First-principles data

crystal	system	functional	remark	bond distance R(Si–H) [Å]	bond distance R(Si–N) [Å]	vertical position with respect to the top non-H surface atom prior to adsorption [Å]
clean Si(100)-p(2×2) surface with asymmetric dimers	Si atom (bonded to 3 H and N) of intact adsorbed SiH3(NMe2), at a coverage of 0.85/nm²	r²SCAN+rVV10	at best metastable, as a reacted form is lower	1.48	1.88	1.3